With r2SCAN+rVV10 on r2SCAN geometries, we obtain for a surplus Rh atom in BPSG with three B and two P atoms per 14 Si atoms (charge +1, mean over cells) (remark: not checked against measurements; the glass is a bond-switching model) an energy barrier to migrate 10 Å from the most stable site of 1.50 eV.